Compound & Space group & Case & Functional & Seebeck coefficient at 300 K (doping 1e+18 per cm³) [μV/K] & Seebeck coefficient at 300 K (doping 1e+19 per cm³) [μV/K] & Seebeck coefficient at 300 K (doping 1e+20 per cm³) [μV/K] & Seebeck coefficient at 300 K (doping 1e+21 per cm³) [μV/K] \\
\hline
ordered PbZr$_{0.4}$Ti$_{0.6}$O$_{3}$ & Pmm2, no. 25 & holes & r²SCAN with spin–orbit coupling & 489 & 295 & 122 & 37 \\
Sr$_{3}$WN$_{4}$ & Pmn2$_{1}$, no. 31 & holes & HSE06 with spin–orbit coupling & 604 & 407 & 219 & 103 \\